Calculated properties

Crystal	Space group	System	Theory	Remark	Result
Y3Au3Sb4	I-43d	temperature: 600, carriers: holes, doping: 19	AMSET, without screening, in r2SCAN with spin-orbit coupling	-	mobility of holes at 600 K by AMSET 22 cm²/(V s); Seebeck coefficient with 10¹⁹ holes per cm³ at 600 K by AMSET 533 μV/K; peak power factor with holes at 600 K by AMSET 56.8 μW/(cm K²)
Bi4O12Ra3	P4/mmm	-	DFT-r2SCAN	-	calculated band gap 0.00 eV
Al4O21Re2W3	Pc	(010) surface	DFT-r2SCAN	perhaps lowered by a distortion	surface energy 1.00 J/m²
Hf3TiO8	I-42m	-	DFT-r2SCAN	-	electronic permittivity 5.00; lowest optical vibration at Γ 64 cm⁻¹; highest vibration at Γ, with the longitudinal shift 792 cm⁻¹; mean frequency of the polar vibrations 102 cm⁻¹
La2MgO6Si	R-3	(11-20) surface	DFT-r2SCAN	may be polar	surface energy 2.61 J/m²
FePtSb2Te2	P21	temperature: 300	Boltzmann equation in PET-MAD, on a structure that the potential relaxed and DFT didn't	-	share of the lattice thermal conductivity that is tunnelling between modes at 300 K by the Boltzmann equation in a learned potential 1.00 %; share of the heat-carrying phonons' scattering that is by four-phonon collisions at 300 K by the Boltzmann equation in a learned potential 3.0 %; free path beyond which half of the heat is carried at 300 K by the Boltzmann equation in a learned potential 85.4 nm; lattice thermal conductivity along a at 300 K by the Boltzmann equation in a learned potential 10.14 W/(m K); lattice thermal conductivity along b at 300 K by the Boltzmann equation in a learned potential 10.49 W/(m K); lattice thermal conductivity along c at 300 K by the Boltzmann equation in a learned potential 10.57 W/(m K)
AgAuSb2Te2	Cc	temperature: 300	Boltzmann equation in r2SCAN+rVV10	-	mean lattice thermal conductivity at 300 K by the Boltzmann equation in r2SCAN 1.44 W/(m K); lattice thermal conductivity in its worst direction at 300 K by the Boltzmann equation in r2SCAN 0.85 W/(m K); ratio of the best direction's lattice thermal conductivity to the worst's at 300 K by the Boltzmann equation in r2SCAN 2.07; mean width of the phonons, as a share of their frequency, at 300 K by the Boltzmann equation in r2SCAN 1.71 %; share of the lattice thermal conductivity that is tunnelling between modes at 300 K by the Boltzmann equation in r2SCAN 4.70 %
Nb7NiSc2	P4/mmm	-	DFT-r2SCAN	-	formation energy -0.03 eV per atom